When the initial uptake of bis(cyclopentadienyl)ruthenium with no inhibitor on Si(110) with one H on each top Si atom versus amorphous SiO2 with 4.1 OH per nm² (precursor partial pressure 10 Pa) is calculated with transition-state theory on r2SCAN+rVV10 (no better than guessing on published processes) (remark: this method missed its lab check on sticking probabilities; first steps on ideal surfaces, not a film's selectivity; one patch of a glass that a learned potential made; the slab has a lower form; this approach missed its lab check on selectivity), the log10 of the uptake rate on H-terminated Si(110) over that on SiO2 (150 °C) is -8.5, the log10 of the uptake rate on H-terminated Si(110) over that on SiO2 (250 °C) is -7.6 and the log10 of the uptake rate on H-terminated Si(110) over that on SiO2 (350 °C) is -6.9.